Calculated properties

According to ωB97M-V//ωB97X-D3(BJ), the gas-phase abstraction Ir(EtCp)(CO)2 + H → Ir(cyclo[C(CH2CH2)CHCHCHCH])(CO)2 + H2 (remark: this method missed its lab check on activation energies) has an activation enthalpy at 298 K (from separated reactants, doublet path) of 37.3 kJ/mol.

According to PW6B95-D3(BJ)//ωB97X-D3(BJ), the gas-phase abstraction Ti(N(CH3)2)2Cl2 + OH → Ti(CH3NCH2)(N(CH3)2)Cl2 + H2O (remark: the same calculation in ωB97M-V missed its lab check on activation energies) has an activation enthalpy at 298 K (from separated reactants, doublet path) of -107.7 kJ/mol.